Calculations on ordered Fe2Co3Al0.5Ga0.5 (C2/m) with MACE-MPA-0 (machine-learned potential) yield a formation energy of -0.18 eV/atom.

Calculations on Sc6Zr2O (C2/m) with SevenNet-0 (machine-learned potential) (remark: doubtful: it relaxed to a cell whose proportions differ from the given one's by over 8%) yield a formation energy of -0.62 eV/atom.

Calculations on Mg2Cd4S2Te3Se (C2) with r²SCAN yield a formation energy of -0.73 eV/atom.

Calculations on Ca6HfSe8 (Fm-3m) with HSE yield a formation energy of -2.08 eV/atom.

With GGA-PBEsol, we obtain for HfSc5Au8 (Cmmm) a formation energy of -0.69 eV/atom.

Calculations on CaSb (P6_3/mmc) with DFT-LDA yield a formation energy of -0.96 eV/atom.

Calculations on Nb8B3C (C2/m) with GGA-PBEsol yield a formation energy of -0.34 eV/atom.

Calculations on PdNi2AuIn6 (Pm) with SCAN (remark: doubtful: it includes the strain energy of another functional's geometry) yield a formation energy of -0.29 eV/atom.